Calculated properties

## In3Ga5P4As4 [No. 8]
GFN1-xTB (tight binding) results
mixing enthalpy with respect to Pmc21 In2PAs and Pmc21 Ga2PAs: -152.9 meV atom⁻¹